Calculated properties

gaseous GeCl3(OEt), name: trichloro(ethoxy)germane; G0W0@ωB97X-D3(BJ)//ωB97X-D3(BJ); binding energy of occupied level 1 (counted from the highest, with levels of like energy grouped): 11.4 eV; binding energy of occupied level 2 (counted from the highest, with levels of like energy grouped): 11.9 eV; binding energy of occupied level 3 (counted from the highest, with levels of like energy grouped): 12.2 eV; binding energy of occupied level 4 (counted from the highest, with levels of like energy grouped): 12.7 eV; binding energy of occupied level 5 (counted from the highest, with levels of like energy grouped): 13.0 eV; binding energy of occupied level 6 (counted from the highest, with levels of like energy grouped): 13.7 eV
gaseous Fe(CO)2(NO), name: dicarbonyl(nitrosyl)iron; G0W0@ωB97X-D3(BJ)//ωB97X-D3(BJ) (remark: not checked against measurements; spin-contaminated); binding energy of occupied level 1 (counted from the highest, with levels of like energy grouped): 7.6 eV; binding energy of occupied level 2 (counted from the highest, with levels of like energy grouped): 7.9 eV; binding energy of occupied level 3 (counted from the highest, with levels of like energy grouped): 8.4 eV; binding energy of occupied level 4 (counted from the highest, with levels of like energy grouped): 8.5 eV; binding energy of occupied level 5 (counted from the highest, with levels of like energy grouped): 9.1 eV; binding energy of occupied level 6 (counted from the highest, with levels of like energy grouped): 9.7 eV
gaseous Mg(CF3)2, name: bis(trifluoromethyl)magnesium; G0W0@ωB97X-D3(BJ)//ωB97X-D3(BJ); binding energy of occupied level 1 (counted from the highest, with levels of like energy grouped): 11.0 eV
gaseous SeH(vinyl), name: hydrido(vinyl)selenium; G0W0@ωB97X-D3(BJ)//ωB97X-D3(BJ); binding energy of occupied level 1 (counted from the highest, with levels of like energy grouped): 8.7 eV; binding energy of occupied level 2 (counted from the highest, with levels of like energy grouped): 11.5 eV; binding energy of occupied level 3 (counted from the highest, with levels of like energy grouped): 11.9 eV; binding energy of occupied level 4 (counted from the highest, with levels of like energy grouped): 13.2 eV; binding energy of occupied level 5 (counted from the highest, with levels of like energy grouped): 15.1 eV; binding energy of occupied level 6 (counted from the highest, with levels of like energy grouped): 16.0 eV
gaseous As(SiH3)3, name: tris(silyl)arsine; G0W0@ωB97X-D3(BJ)//ωB97X-D3(BJ); binding energy of occupied level 1 (counted from the highest, with levels of like energy grouped): 9.5 eV; binding energy of occupied level 2 (counted from the highest, with levels of like energy grouped): 10.4 eV; binding energy of occupied level 3 (counted from the highest, with levels of like energy grouped): 12.5 eV; binding energy of occupied level 4 (counted from the highest, with levels of like energy grouped): 13.1 eV; binding energy of occupied level 5 (counted from the highest, with levels of like energy grouped): 13.4 eV; binding energy of occupied level 6 (counted from the highest, with levels of like energy grouped): 16.6 eV
gaseous MnO(OH)2, name: dihydroxooxomanganese; G0W0@ωB97X-D3(BJ)//ωB97X-D3(BJ) (remark: not checked against measurements); binding energy of occupied level 1 (counted from the highest, with levels of like energy grouped): 10.3 eV; binding energy of occupied level 2 (counted from the highest, with levels of like energy grouped): 11.0 eV; binding energy of occupied level 3 (counted from the highest, with levels of like energy grouped): 11.5 eV; binding energy of occupied level 4 (counted from the highest, with levels of like energy grouped): 12.0 eV; binding energy of occupied level 5 (counted from the highest, with levels of like energy grouped): 12.2 eV; binding energy of occupied level 6 (counted from the highest, with levels of like energy grouped): 12.3 eV